First-principles data

crystal	case	functional	remark	maximum zone-center phonon frequency (no LO-TO splitting) [cm^-1]
WS2	sheet	PET-OMat-S+D3(BJ) (machine-learned potential)	without LO-TO splitting	432